DFT results

crystal & symmetry & system & method & remark & result \\
\hline
an O vacancy with added H near the interface of amorphous Al2O3 on ZnO(11-20) & - & 0.5 Å into the amorphous Al2O3 from interface 1 & r2SCAN meta-GGA & one site in one model; the passivant doesn't stay bonded at the defect; its depth differs with its charge; this method missed its lab check & O-H bond length (charge state +3) 0.983 Å; harmonic O-H stretch wavenumber (charge state +3) 3344 cm-1; anharmonic O-H stretch wavenumber (charge state +3) 3040 cm-1; harmonic O-D stretch wavenumber (charge state +3) 2435 cm-1; anharmonic O-D stretch wavenumber (charge state +3) 2275 cm-1 \\
GaAlSb2 & P-4m2 & Ba on Al's site, an ordered alloy, with the pure elements as reservoirs & rev-vdW-DF2 with HSE06 band edges & not converged with the cell's size; not checked against measurements & formation energy with Fermi level in mid gap 0.81 eV; most stable charge with Fermi level in mid gap -1 e \\
the reaction CH3CH(CH3)OH* → CH3CH(CH3)O* + H* on Rh(111) precovered with 6.0 Cl per nm² & - & 1.01 nm² cell & rev-vdW-DF2 & - & O-H distance in the transition state (breaking bond) 1.56 Å; magnitude of the transition state's imaginary frequency (rigid slab) 871 cm-1; net Bader charge on the adsorbate in the transition state -0.24 e; zero-point correction to the forward barrier -0.21 eV \\
hafnium oxide & Pca2_1 & tantalum-on-hafnium substitution neighboring a carbon-on-oxygen substitution (Ta_Hf–C_O), ground-state configuration in each charge state & r2SCAN meta-GGA & not checked against measurements & lowest principal value of the elastic dipole (positive if it expands the crystal) (charge -3, Fermi level at the valence band top) 8.4 eV; middle principal value of the elastic dipole (positive if it expands the crystal) (charge -3, Fermi level at the valence band top) 12.0 eV; highest principal value of the elastic dipole (positive if it expands the crystal) (charge -3, Fermi level at the valence band top) 24.6 eV \\
zinc-blende boron arsenide & - & molybdenum in an interstitial position (Mo_i), charge state q = 0 & HSE06 hybrid DFT & from a small supercell, whose images affect the defect strongly & on-site force constant of Mo (in any direction) 28.0 eV/Å² \\
amorphous 1:2:1 indium-gallium-zinc oxide & - & O atom (bonded to 3 In and 1 Zn; 2.90 Å from the defect) at an O vacancy with one H 3.9 Å away (charge -1; as H on metal; the missing O was bonded to 2 Ga and 1 Zn; the metals nearest to the vacant site are Ga at 1.3 Å, Ga at 2.1 Å, In at 2.1 Å, Ga at 3.3 Å and Ga at 3.4 Å) & r2SCAN meta-GGA & such values missed their lab check; a learned potential made the glass; metals trap two of the electrons, and in HSE06 such forms are almost never as stable as charge +1 & quadrupole coupling C_Q of ¹⁷O 2.36 MHz; field-gradient asymmetry η 0.85 \\
indium phosphide & - & hydrogen in an interstitial position neighboring a vacant indium site (H_i–Va_In), charge -1, spin 1/2, about Cs symmetry, nucleus: P with 4 In at 2.56 to 2.57 Å, 4.05 Å from the atom with the most spin & DD-PBE0 on HSE06 geometries & - & net spin on the atom (in its Voronoi cell) 0.043 electrons \\
pristine Re(0001) & - & ordered monolayer of the amine C12H27N (R-NH2 → RNH2*, R = dodecyl), molecules packed at 4.36 per nm², 2 to a cell & BEEF-vdW on rev-vdW-DF2 geometries & not checked against measurements & reaction energy per molecule (from the uncoated surface and the gas, negative if favourable) -1.34 eV; work function of the uncoated surface 5.24 eV \\